Computed values

MnSn3Br6Cl2 in C2/m / HSE06 / calculated least direct gap 2.92 eV / calculated band gap with spin-orbit coupling 2.62 eV
Rb2SrBe2H8 in R-3m / HSE06 / calculated least direct gap 5.66 eV / calculated band gap with spin-orbit coupling 5.40 eV
Tl2Cu(SeO3)2 in C2/m / HSE06 / calculated least direct gap 2.87 eV / calculated band gap with spin-orbit coupling 2.82 eV
Hf2ON2 in P21/c / HSE06 / calculated least direct gap 3.31 eV / calculated band gap with spin-orbit coupling 3.30 eV / calculated least direct gap with spin-orbit coupling 3.30 eV